{"compound": "freestanding (110)-oriented monoclinic Hf₀.₅Zr₀.₅O₂ (P21/c) thin film with a thickness of 8 cation layers", "system": "Hf and Zr in alternate planes, with 1 NH3 taken up on each face per 38 Å² cell", "method": "r2SCAN+rVV10", "remark": "not checked against measurements; sensitive to the arrangement of H", "average nearest-neighbour bond length in cation plane 7 starting from the higher-vacuum-level face [Å]": 2.132, "average nearest-neighbour bond length in cation plane 8 starting from the higher-vacuum-level face [Å]": 2.091}